## clean (111) surface of copper, inhibitor layer of 1,3-dimethylimidazol-2-ylidene (bound by IMe → C5H7N2* + ½ H2), 1.48 nm² cell
RPBE//r²SCAN+rVV10 results
remark: r2SCAN+rVV10 missed its lab check on layers' densities and losses
reaction energy per added molecule (from 0 to 0.7 per nm²): 0.17 eV
reaction energy per added molecule (from 0.7 to 1.3 per nm²): 0.51 eV
reaction energy per added molecule (from 1.3 to 2 per nm²): 0.69 eV
reaction energy per added molecule (from 2 to 2.7 per nm²): 0.90 eV
reaction energy per added molecule (from 2.7 to 3.4 per nm²): 1.98 eV
reaction energy per added molecule (from 3.4 to 4 per nm²): 3.00 eV

## reaction CH2CNCH2* → CH2CN* + CH2* on Si-terminated IrSi(011) (axes b < a < c)
rev-vdW-DF2 results
N-C distance in the transition state (breaking bond): 2.04 Å
magnitude of the transition state's imaginary frequency (rigid slab): 375 cm-1
net Bader charge on the adsorbate in the transition state: -1.02 e
zero-point correction to the forward barrier: -0.06 eV

## methylated amorphous SiO2 as a model for SiOCH, with 2.8 Si–CH3 nm⁻² and 1.4 OH nm⁻², H2 adsorbed on a full inhibitor layer of methanesulfonic acid (bound by MeSO3H + OH* → CH3SO3* + H2O; 0.7 per nm²), 1.45 nm² cell
r²SCAN+rVV10 results
remark: one patch of a glass that a learned potential made; the slab may have a lower form
shortest distance from the molecule's H to the surface's Si: 3.57 Å
net Bader charge of the adsorbed molecule: 0.00 e

## bare RuAl(110), Cl atom (in Cl3Nb; bonded to Nb; Cl-Nb 2.33 Å) of reacted NbCl5 (split into Cl3Nb (on Al and Ru) and 2 × Cl (on Al and Ru)), coverage 1.00 per nm²
RPBE ΔSCF on r²SCAN+rVV10 geometries results
remark: its lab check passed, but had no case like this; other products may be lower
core-level Cl 2p3/2 binding energy (from the Fermi level, calibrated to one measured line): 198.67 eV

## zinc-blende GaP [F-43m], interstitial Mo
r²SCAN with HSE06 band edges results
remark: a lower state may be missing; such peaks were too low in GaN
emission peak if radiative (electron capture at charge +1): 1.13 eV

## pristine tungsten (110) substrate, Si atom (in C6H15NSi; bonded to 2 H and N, and to 3 W of the surface) of reacted SiH3(NiPr2) (split into C6H16NSi (on W) and H (on W)), coverage 0.88 per nm²
r²SCAN+rVV10 results
remark: other products may be lower
shortest bond length Si-H: 1.49 Å
longest bond length Si-H: 1.71 Å
bond length Si-N: 1.85 Å
shortest bond length Si-W (to the surface): 2.53 Å
longest bond length Si-W (to the surface): 2.76 Å
height above the adsorbate-free surface's top heavy atom: 2.0 Å

## N(CH3)2(ads) → CH3NCH2(ads) + H(ads) on Al3Sc(111) with mixed Al/Sc termination
r²SCAN+rVV10//rev-vdW-DF2 results
remark: the same calculation in rev-vdW-DF2 missed its lab check
activation barrier from the adsorbed reactant: 0.83 eV

## F2 adsorbed on hydroxylated anatase TiO2(001), with 4.7 terminal OH per nm², coverage 0.78 per nm², reacted: split into 2 × F (on Ti), 1 F-F bond opened
r²SCAN+rVV10 results
remark: not checked against measurements; the real surface's reconstruction is left out; other products may be lower
reactive adsorption energy from the gas (negative if exothermic): -2.27 eV

## interstitial O at the coincidence interface of tetragonal MoSi2(110) with Ru(0001), one solute atom per 1.24 nm², matched at 7:19 surface cells, rotated by 4.2°, Ru strained by 1.6% and 1.3%
PBEsol results
remark: the same calculation in r2SCAN missed its lab check; an idealized interface, with no sites tried inside the Ru; the conductor would break within itself first
Rice-Wang change in the work of separation per solute atom (negative if embrittling) (solute on the MoSi2 fracture surface): -3.02 eV

## the gas-phase ion-pair formation e⁻ + tBuBr → CH3CBrCH3⁺ + CH3⁻ + e⁻, parent molecule: tert-butyl bromide
B2GP-PLYP-D3(BJ)//ωB97X-D3(BJ) results
remark: not checked against measurements
thermochemical threshold energy at 0 K: 10.84 eV

## amorphous InGaZnO4 (cooled at 3 K/ps), Ga atom (bonded to 4 O; 3.33 Å from the defect) at interstitial H (charge -1; as H on metal; nearest metals Zn at 1.7 Å, In at 1.8 Å, In at 2.8 Å, Ga at 3.3 Å and Zn at 3.5 Å)
r2SCAN results
remark: such values missed their lab check; a learned potential made the glass; usually not the lowest form at this charge
quadrupole coupling C_Q of ⁷¹Ga: 16.9 MHz
field-gradient asymmetry η: 0.40

## TiBr3···CH3Br product complex formed by gas-phase abstraction from TiBr4 by CH3, doublet
ωB97M-V//ωB97X-D3(BJ) results
remark: not checked against measurements
enthalpy at 298 K relative to the separated reactants: -79.1 kJ/mol

## the 180° domain wall on (10-10) in wurtzite AlN, the zigzag inversion boundary IDB*, at -4% biaxial strain across the polar axis
HSE06 on r²SCAN+rVV10 geometries results
remark: not checked against measurements; small changes of the gap are unreliable
computed band gap (of a single domain, on the supercell's k-mesh): 6.10 eV
computed band gap (with the walls, on the supercell's k-mesh): 6.10 eV
valence band edge relative to a single domain's: -0.02 eV
conduction band edge relative to a single domain's: -0.02 eV

## cubic niobium (Nb) [Im-3m], isolated [111] wire in vacuum, 1.73 nm in diameter,, 37 atoms per repeat, 300 K, current along the wire
PBEsol + non-self-consistent spin-orbit coupling on rescaled r²SCAN geometries results
remark: not checked against measurements; functionals differ widely on its moments; its moments gain little, and may vanish with more k-points; the k-mesh may miscount a channel
ballistic conductance (Fermi level shifted by -0.2 eV): 27.9 G₀
ballistic conductance (Fermi level shifted by -0.1 eV): 23.4 G₀
ballistic conductance (Fermi level shifted by +0.1 eV): 25.7 G₀
ballistic conductance (Fermi level shifted by +0.2 eV): 23.8 G₀

## the aqueous cleavage of the Si-O bond of Si(OH)3-OSO2OH (a cluster model of SiO2 in sulfuric acid) by acid hydrolysis with H3O⁺, 3 further explicit waters, etchant at 1 mol/L, associative path
LC-ωPBE-D3(BJ)/SMD//B3LYP-D4 results
remark: this method missed its lab check; the change with temperature is unreliable; probably too high, as the hydronium must stay beside the bond
log10 of the Eyring rate per bond in s⁻¹ (80 °C, 1 mol/L of etchant): 6.2
log10 of the Eyring rate per bond in s⁻¹ (160 °C, 1 mol/L of etchant): 5.4

## gas-phase reaction BCl2(NHiPr) → BHCl2 + HN=CMe2
transition-state theory on CCSD(T)//PBE0-D3(BJ) results
remark: not checked against measurements
log10 of the high-pressure rate constant in s⁻¹ (200 °C): -12.3
log10 of the high-pressure rate constant in s⁻¹ (300 °C): -7.8
log10 of the high-pressure rate constant in s⁻¹ (400 °C): -4.7